- Pb4Sn2SeTe5 (space group P3m1): r2SCAN calculated largest E_g near the Fermi energy 0.779 eV, calculated energy gap between occupied and unoccupied states 0.779 eV
- Ta2W3Mo2 (space group R-3m), (10-11) surface, 11.4 Å film: r2SCAN mean density of states in a window of roughly ±0.2 eV centred on E_F 0.674 states/eV per atom
- MgVO3 (space group Cmcm), Mo substituting for V, 1 in 6: HSE06 (remark: doubtful: it includes the strain energy of another functional's geometry) substitutional energy 3.40 eV
- (100)-oriented copper(II) tantalate surface (space group P1̄, No. 2), film 14.6 angstroms in thickness: r2SCAN+rVV10 (remark: not the ground state) calculated electronic band gap 1.16 eV [experiment: bulk CuTa2O6 (phase not stated): band gap = 2.4 eV]
- wurtz-kesterite copper zinc silicon sulfide, antimony-for-silicon substitution (Sb_Si), 1/4 substitution: PBEsol total magnetic moment per cell 0.919 μ_B, maximum local spin moment 0.108 μ_B
- (112̄0)-oriented CoPd₃ surface (space group R3̄m, No. 166), film 5.4 angstroms in thickness: PBEsol surface energy σ 2.03 J m⁻²
- Zr₄NiCu (space group I422, No. 97): r2SCAN mean density of states in a window of roughly ±0.4 eV centred on E_F 1.099 states/eV per atom
- AuBiTe, slab cut parallel to the (001) plane, roughly 10 angstroms thick, using the ordered phase's crystallographic axes, outermost bismuth atoms replaced by arsenic: PBEsol calculated electronic band gap 0.00 eV
- Ti2IrCo (space group R-3m): PBEsol+DMFT maximum long-time d-shell magnetic moment in the paramagnetic phase 0.920 μ_B, largest instantaneous d-shell magnetic moment 1.599 μ_B
- Mg₂Y₃CrS₈ (space group R3̄m, No. 166), neutral hydrogen interstitial (Hᵢ), relative to the pure elements, supercell of 28 atoms: r2SCAN+rVV10 energy of formation 1.00 eV
- ordered Ga₀.₅Al₀.₅P₀.₅Sb₀.₅ (space group P3m1, No. 156), neutral vacant aluminum site (Va_Al) (next to 1 P and 3 Sb), 48 atoms/cell: LDA (remark: doubtful) total magnetic moment per cell 0.000 μ_B, maximum local spin moment 0.000 μ_B
- Ti₂VO₅ (space group C2/c, No. 15): r2SCAN+D3(BJ) maximum local spin moment 1.990 μ_B